First-principles data

With PBEsol, we obtain for a neutral Pd vacancy defect (site 2 of 4) in Cr₂Pd₉Sb (space group P4/mmm, #123) (24-atom supercell) a density of states within about 0.4 eV of the Fermi level of 0.941 states/eV per atom, a spin polarisation near the Fermi level of 50.50 %, a net spin moment of the cell of 12.34 μB and a largest spin moment on one atom of 3.066 μB.
Calculations on a (110)-oriented surface of MgYScAl (space group F4̄3m, #216) (film 10.0 angstroms in thickness) with r2SCAN+rVV10 yield a work function of 4.0 eV.
Calculations on a neutral vanadium vacancy defect in GeCr₂VSe₆ (space group R3, #146) (40-atom supercell, referenced to the pure elements) with r²SCAN yield a formation energy of 2.8 eV.
With HSE12, we obtain for SrYAuSe₃ (space group P2₁/m, #11) a computed band gap of 1.5 eV.
Calculations on a (100)-oriented surface of AuAg₂Sn (space group I4̄m2, #119) (film 4.3 angstroms in thickness) with r2SCAN+rVV10 yield a surface energy of 1.0 J/m2.
Calculations on a (100)-oriented surface of AgF₂ (silver(II) fluoride) (space group I4/mcm, #140) (film 8.3 angstroms in thickness) with PET-MAD-S 1.6 (machine-learned potential) yield a surface energy of 0.3 J/m2.
With HSE06, we obtain for a (100)-oriented surface of MnFeAl₂ (space group I4̄m2, #119) (film 5.4 angstroms in thickness) a density of states within about 0.2 eV of the Fermi level of 0.192 states/eV per atom, a spin polarisation near the Fermi level of 2.36 % and a largest spin moment on one atom of 4.043 μB.
With HSEsol, we obtain for vanadium replacing Mo in BaMoF₆ (space group R3̄, #148) (1-in-4 replacement) a net spin moment of the cell of 7 μB and a largest spin moment on one atom of 1.724 μB.
With GAM, we obtain for a (101̄0)-oriented surface of Sr₂Ni₄GeSi (space group P3̄m1, #164) (film 7.0 angstroms in thickness) a work function of 3.2 eV.
Calculations on Mg₂InY₃Zn₃ (space group Amm2, #38) with r²SCAN yield a mean distance from In to its 12 nearest neighbours of 3.140 Å.
With PBEsol, we obtain for Pt₄Ag₂SeS₅ (space group Cm, #8) a volume of 18 Å³/atom.
With r²SCAN, we obtain for Li substituting for Al in Co2AlSi2 (space group P-3m1) (16.7% Li) a density of states within about 0.4 eV of the Fermi level of 0.404 states/eV per atom.